Simulation summary

reaction RuO(cymene)* → Ru(cymene)* + O* on Ru(10-15) precovered with 8.9 O per nm², 1.69 nm² cell, cymene: p-cymene | rev-vdW-DF2 (remark: this method missed its lab check on clean surfaces' barriers; the layer rearranges into a lower form than its reference; the layer has a lower arrangement that the search missed; the search may have missed a lower arrangement of the layer) | ETS − E(separately adsorbed products): 1.11 eV
surface step CHNH(ads) → CH(ads) + NH(ads) on Al/Ni-terminated NiAl(110) with a preadsorbed Al(CH3) coverage of 5.3 nm⁻², 0.94 nm² cell | r²SCAN+rVV10//rev-vdW-DF2 (remark: the same calculation in rev-vdW-DF2 missed its lab check on clean surfaces' barriers; an adsorbed state may be short-lived) | ETS − E(separately adsorbed products): 1.40 eV